Simulation summary

| compound | space group | system | method | PAW-sphere p spin population of the atom [electrons] |
|---|---|---|---|---|
| β-Si3N4 | P63/m | O on N's site next to interstitial O, charge 0, spin 1/2, on the N site with 3 Si at a mean 1.73 Å, about Cs symmetry, nucleus: N with 3 Si at 1.71 to 1.74 Å, 2.58 Å from the atom with the most spin | DFT-HSE06 | 0.030 |